Calculated properties

Formula; Space group; Functional; Calculated band gap [eV]
Zr2PbN; P63/mmc; HSE06 hybrid DFT; 0.00